crystal; system; method; remark; result
otherwise H-saturated Si(110); reaction Br* + H* → HBr(g) (recombinative desorption) at two bonded surface atoms (Ge-Br and Ge-H), 1.25 nm² cell; transition-state theory on HSE06-D3(BJ)//r²SCAN+rVV10; "r2SCAN+rVV10 missed its lab check on barriers; the products lie above the transition state"; "common logarithm of the reaction rate constant over the barrier (s⁻¹) at T = 400 °C -1.8; common logarithm of the reaction rate constant over the barrier (s⁻¹) at T = 600 °C 1.7; common logarithm of the reaction rate constant over the barrier (s⁻¹) at T = 800 °C 3.9; common logarithm of the reaction rate constant over the barrier (s⁻¹) at T = 1000 °C 5.4"
amorphous SiO2 with 4.1 OH per nm²; "reaction O-H* + (O)2GaMe* → (O)3Ga* + CH4 (later ligand exchange; following O-H* + GaMe3 → O-GaMe2* + CH4 and then O-H* + O-GaMe2* → (O)2GaMe* + CH4; the grafted Ga is bonded to two O of the surface), 1.45 nm² cell"; transition-state theory on rev-vdW-DF2//r²SCAN+rVV10; "r2SCAN+rVV10 missed its lab check on barriers; may be largely strain; one patch of a glass that a learned potential made"; "common logarithm of the reaction rate constant over the barrier (s⁻¹) at T = 100 °C -16.7; common logarithm of the reaction rate constant over the barrier (s⁻¹) at T = 200 °C -10.6; common logarithm of the reaction rate constant over the barrier (s⁻¹) at T = 300 °C -6.6; common logarithm of the reaction rate constant over the barrier (s⁻¹) at T = 400 °C -3.8"
Nb(110) with its terrace covered by 3.3 Cl per nm²; etch step *NbCl2 + *Cl → NbCl3(g) (the Nb is an adatom, and takes Cl from the terrace), 1.23 nm² cell; transition-state theory on RPBE//r²SCAN+rVV10; "not checked against measurements; the products lie above the transition state"; "log10(k [s⁻¹]) of the activated step at 25 °C 5.7; log10(k [s⁻¹]) of the activated step at 250 °C 8.9; log10(k [s⁻¹]) of the activated step at 600 °C 10.6"
bare anatase TiO2(101); "etch step *OH + *OH → *O + H2O(g) (H2O forming from OH and a neighbouring OH; once the site has reacted with 2 HF), 1.16 nm² cell"; transition-state theory on HSE06-D3(BJ)//r²SCAN+rVV10; "not checked against measurements; the initial surface may have a lower form; the products lie above the transition state"; "log10(k [s⁻¹]) of the activated step at 25 °C 1.3; log10(k [s⁻¹]) of the activated step at 250 °C 5.9; log10(k [s⁻¹]) of the activated step at 600 °C 8.3"
monoclinic HfO2(001) with a bridging hydroxyl coverage of 7.6 OH/nm²; reaction O-H* + AlMe2Cl → O-AlMeCl* + CH4 (first ligand exchange), 1.06 nm² cell; transition-state theory on rev-vdW-DF2//r²SCAN+rVV10; r2SCAN+rVV10 missed its lab check on barriers; "log10 of the rate constant in s⁻¹ from the adsorbed state at 100 °C 8.7; log10 of the rate constant in s⁻¹ from the adsorbed state at 200 °C 9.6; log10 of the rate constant in s⁻¹ from the adsorbed state at 300 °C 10.1; log10 of the rate constant in s⁻¹ from the adsorbed state at 400 °C 10.5"
H-terminated Si(110) (one H per surface Si atom); etch step (*Si)(*SiH)2Si(OH) + H2O(g) + H2O(g) → (*SiH)2Si(OH)2 + *SiH + H2O(g) (H2O breaking the Si-Si back bond, with a second H2O as the proton's relay), 1.25 nm² cell; transition-state theory on rev-vdW-DF2//r²SCAN+rVV10; "r2SCAN+rVV10 missed its lab check on barriers; a higher saddle may lie on the way"; "log10 of the rate constant in s⁻¹ for reaction from the adsorbed state at 25 °C -16.1; log10 of the rate constant in s⁻¹ for reaction from the adsorbed state at 250 °C -4.6; log10 of the rate constant in s⁻¹ for reaction from the adsorbed state at 600 °C 1.4"
Re(0001) with 1.0 Br per nm² on its terrace; etch step *ReBr2 + *Br → ReBr3(g) (the Re is an adatom, and takes Br from the terrace), 1.05 nm² cell; transition-state theory on r²SCAN+rVV10; "not checked against measurements; the products lie above the transition state"; "common logarithm of the elementary-step rate constant in s⁻¹ at 25 °C, referenced to an intermediate -11.1; common logarithm of the elementary-step rate constant in s⁻¹ at 250 °C, referenced to an intermediate -0.9; common logarithm of the elementary-step rate constant in s⁻¹ at 600 °C, referenced to an intermediate 4.5"
β-Si3N4(0001) with mixed NH2 (6.0 per nm²) and NH (6.0 per nm²) termination; reaction N-H* + Hf(NMe2)4 → N-Hf(NMe2)3* + HNMe2 (first ligand exchange), 1.50 nm² cell; transition-state theory on HSE06-D3(BJ)//r²SCAN+rVV10; r2SCAN+rVV10 missed its lab check on barriers; "log10 of the rate constant in s⁻¹ from the adsorbed state at 100 °C 3.9; log10 of the rate constant in s⁻¹ from the adsorbed state at 200 °C 5.8; log10 of the rate constant in s⁻¹ from the adsorbed state at 300 °C 7.0; log10 of the rate constant in s⁻¹ from the adsorbed state at 400 °C 7.8"